Calculated properties

* Gd3NbO7 (Pnma): r2SCAN shear modulus 74.6 GPa, Young's modulus (Y) 189 GPa, ν 0.27, D_calc 7.46 g/cm³, hydrostatic bulk modulus 128 GPa, universal anisotropy factor AU 0.38